Computed values

Within r2SCAN+U fit to orders, mean field, TlFeF4 (space group C2/c) (transition: Néel) is found to have a mean-field Néel temperature T_N from energy mapping of 298 K.
Gd4NH4 (space group P-3m1) was studied in r²SCAN, where its maximum local magnetic moment equals 6.99 Bohr magnetons, its μ_0M equals 0.00 T, its Fermi-level spin polarization magnitude equals 0.0 % and its energetic preference for ferromagnetism over the lowest-lying alternative ordering equals -56 meV per magnetic atom.
CsTaS3 (space group Cmc21) was studied in HSE06, where its computed energy gap equals 1.15 eV.
K3Os2O7 (space group I4/mmm) was studied in r²SCAN, where its net magnetization equals 0.00 μB/atom.